{"compound": "PbHf3O8", "space_group": "P2", "method": "DFT-r2SCAN", "formation energy [eV/atom]": -3.1}
{"compound": "MgMoPoO6", "space_group": "P21212, no. 18", "method": "r²SCAN+rVV10", "formation energy [eV/atom]": -2.0}
{"compound": "C17H14NOP", "space_group": "P-1, no. 2", "method": "r²SCAN+rVV10", "formation energy [eV/atom]": 0.0}
{"compound": "TaNi9As2", "space_group": "P4/mmm, no. 123", "method": "DFT-r2SCAN", "formation energy [eV/atom]": -0.2}